Computed values

## P2 Se6 Zn2 [R-3, No. 148]
r²SCAN+rVV10 results
bulk modulus: 32 GPa

## Li4 O6 Ti1 Zr1 [C2/m, No. 12]
G0W0 with the Bethe-Salpeter equation (from r²SCAN) results
energy of the lowest direct exciton by G0W0 and the Bethe-Salpeter equation: 4.23 eV
calculated binding energy of the exciton that the optical gap counts: 0.81 eV

## Ag1 Cs2 F5 [P4/mmm, No. 123]
DFT-r2SCAN results
formation energy: -2.01 eV/atom

## Cs3 Gd1 Hg3 O6 [R-3m, No. 166]
DFT-PBE results
magnetic moment: 0.54 μB/atom

## Ba2SiTeS3 [P21/m]
HSEsol results
volume: 29.2 Å³/atom

## Ba1 O5 Sr4 [C2/m, No. 12]
HSEsol results
calculated band gap: 4.26 eV

## C1 S1 W1 [Pmmn, No. 59]
r²SCAN+rVV10 results
volume: 16.2 Å³/atom

## H6 Mo2 Ti1 [Immm, No. 71]
DFT-r2SCAN results
density: 6.41 g/cm³
energy above competing phases: 36 meV/atom
cohesive energy: 3.47 eV/atom
states at Fermi level: 0.45 per eV per atom

## K1 Mn2 P2 [I4/mmm, No. 139]
DFT-r2SCAN results
largest atomic moment: 3.45 μB
magnetisation: 0.00 T
size of the spin polarisation at Fermi level: 0.0 %

## I1 P1 Y2 [P6_3/mmc, No. 194], no spin
DFT-r2SCAN results
shear modulus: 35 GPa
Young's modulus: 86 GPa

## NbRhSi [Pnma]
DFT-PBE results
formation energy: -0.88 eV/atom

## BaGe2S5 [Fd-3m]
DFT-r2SCAN results
energy above competing phases: -10 meV/atom

## CsSnBi [Imm2]
r²SCAN+rVV10 results
density: 6.10 g/cm³
energy above competing phases: 1 meV/atom
cohesive energy: 2.63 eV/atom

## Pt5 Ru4 Sb1 [Cmmm, No. 65]
DFT-r2SCAN results
bulk modulus: 250 GPa

## F4 Mn1 O2 Sb1 [P1, No. 1]
r²SCAN+U results
volume: 12.7 Å³/atom

## Au4 Cs1 K3 [Pmm2, No. 25], no spin
DFT-r2SCAN results
formation energy: -0.33 eV/atom